{"compound": "free-standing (100) slab of polar orthorhombic (Pca21) HfO2 with 6 cation layers", "system": "spontaneous polarization along c, 1×2 cell, bare surfaces, co-doped with 1 Y (on Hf) and 1 H (interstitial) per 51 Å², dopants in the outermost cation plane", "method": "LDA on r²SCAN+rVV10 geometries", "remark": "not checked against measurements; the doped film is only metastable", "Y incorporation energy (sources: bixbyite Y2O3 and H2O, sink: monoclinic HfO2) [eV per Y]": -1.723, "dopant-induced shift in the vacuum-level step ΔE_vac (dopant side minus far side) [eV]": -1.33}
{"compound": "a free-standing (101) film of 6 cation layers cut from tetragonal (P42/nmc) ZrO2", "system": "indexed on a 3.6 × 3.6 × 5.2 Å cell, bare, doped with 1 Y for Zr and 1 interstitial H per 45 Å² cell, dopants in the second cation layer", "method": "r²SCAN on r²SCAN+rVV10 geometries", "remark": "not checked against measurements", "Y incorporation energy (sources: bixbyite Y2O3 and H2O, sink: monoclinic ZrO2) [eV per Y]": -0.114, "dopant-induced shift in the vacuum-level step ΔE_vac (dopant side minus far side) [eV]": 0.32}